monoclinic Sn$_{4}$TeS$_{3}$ in #6
functional: r²SCAN+rVV10
theoretical bandgap: 0.6 eV

SrGeAs2 in I-42d, no spin
functional: HSE06
theoretical bandgap: 0.8 eV

monoclinic CsBe$_{6}$Si$_{9}$P$_{15}$ in #12
functional: r²SCAN+rVV10
theoretical bandgap: 0.6 eV

rhombohedral Sn$_{2}$Ge$_{3}$O$_{8}$ in #166
functional: HSEsol
theoretical bandgap: 4.3 eV

HgZnBe2Te4 in I-4
functional: G0W0 with spin-orbit coupling
theoretical bandgap: 2.2 eV

hexagonal Sc$_{4}$GaN$_{3}$ in #194
functional: r²SCAN
theoretical bandgap: 0.0 eV

tetragonal Sr$_{7}$PbS$_{8}$ in #123
functional: HSE06
theoretical bandgap: 2.9 eV

tetragonal Ca(BF$_{4}$)$_{2}$ in #126
functional: HSE06
theoretical bandgap: 10.5 eV

tuite (Ca$_{3}$(PO$_{4}$)$_{2}$)
functional: HSE06
theoretical bandgap: 7.4 eV

Li2Sr2AgAsTe2 in P6_3/mmc
functional: DD-RSH-CAM with spin-orbit coupling
theoretical bandgap: 1.5 eV

triclinic Co$_{4}$Cr$_{5}$O$_{19}$ in #2
functional: r²SCAN+U+rVV10
theoretical bandgap: 1.6 eV

tetragonal Zn$_{2}$Ta$_{2}$NF$_{11}$ in #123
functional: HSE06
theoretical bandgap: 5.4 eV

orthorhombic K$_{3}$Cu$_{2}$GeP$_{3}$ in #63
functional: HSE06
theoretical bandgap: 0.3 eV

trigonal YCu$_{3}$I$_{6}$ in #163
functional: HSE06
theoretical bandgap: 3.2 eV

rhombohedral SrSnAs$_{2}$ in #166
functional: HSE06 with spin-orbit coupling
theoretical bandgap: 0.0 eV

Sc16HfSi15O56 in R-3m
functional: HSE06
theoretical bandgap: 5.5 eV